DFT results

Q: What does DD-RSH-CAM give for MgAl2GeN4 (Pmn21)?
A: The computed band gap energy Eg from DD-RSH-CAM is 5.67 eV.